Relaxed structures from a DFT study of a 5-layer stack of InSe in AbbA BccB CaaC BccB AbbA stacking; sites lettered from the bottom, anions in capitals

They can include metastable forms, forms that only their symmetry keeps from distorting, and reference structures, such as a clean host or a free molecule. Many lattices were held, and may come from another functional.

A free-standing sheet (10 In and 10 Se atoms), relaxed in r2SCAN+rVV10:
20
Lattice="3.4685 -2.0026 0 3.4685 2.0026 0 0 0 54" pbc="T T F"
Se 0 0 7.397
In 2.312 0 8.677
In 2.312 0 11.465
Se 0 0 12.745
Se 2.312 0 15.868
In 4.625 0 17.147
In 4.625 0 19.934
Se 2.312 0 21.214
Se 4.625 0 24.328
In 0 0 25.606
In 0 0 28.394
Se 4.625 0 29.672
Se 2.312 0 32.786
In 4.625 0 34.066
In 4.625 0 36.853
Se 2.312 0 38.132
Se 0 0 41.255
In 2.312 0 42.535
In 2.312 0 45.323
Se 0 0 46.603

A free-standing sheet (10 In and 10 Se atoms), relaxed in rev-vdW-DF2:
20
Lattice="3.4942 -2.0174 0 3.4942 2.0174 0 0 0 54" pbc="T T F"
Se 0 0 7.466
In 2.329 0 8.764
In 2.329 0 11.568
Se 0 0 12.87
Se 2.329 0 15.883
In 4.659 0 17.183
In 4.659 0 19.988
Se 2.329 0 21.29
Se 4.659 0 24.298
In 0 0 25.597
In 0 0 28.403
Se 4.659 0 29.702
Se 2.329 0 32.71
In 4.659 0 34.012
In 4.659 0 36.817
Se 2.329 0 38.117
Se 0 0 41.13
In 2.329 0 42.432
In 2.329 0 45.236
Se 0 0 46.534

A free-standing sheet (10 In and 10 Se atoms), relaxed in optB86b-vdW:
20
Lattice="3.4831 -2.011 0 3.4831 2.011 0 0 0 54" pbc="T T F"
Se 0 0 7.459
In 2.322 0 8.764
In 2.322 0 11.561
Se 0 0 12.868
Se 2.322 0 15.879
In 4.644 0 17.183
In 4.644 0 19.982
Se 2.322 0 21.288
Se 4.644 0 24.296
In 0 0 25.601
In 0 0 28.399
Se 4.644 0 29.704
Se 2.322 0 32.712
In 4.644 0 34.018
In 4.644 0 36.817
Se 2.322 0 38.121
Se 0 0 41.132
In 2.322 0 42.439
In 2.322 0 45.236
Se 0 0 46.541

A free-standing sheet (10 In and 10 Se atoms), relaxed in LDA:
20
Lattice="3.422 -1.9757 0 3.422 1.9757 0 0 0 54" pbc="T T F"
Se 0 0 7.978
In 2.281 0 9.259
In 2.281 0 12.002
Se 0 0 13.289
Se 2.281 0 16.157
In 4.563 0 17.442
In 4.563 0 20.186
Se 2.281 0 21.473
Se 4.563 0 24.343
In 0 0 25.628
In 0 0 28.372
Se 4.563 0 29.657
Se 2.281 0 32.527
In 4.563 0 33.814
In 4.563 0 36.558
Se 2.281 0 37.843
Se 0 0 40.711
In 2.281 0 41.998
In 2.281 0 44.741
Se 0 0 46.022
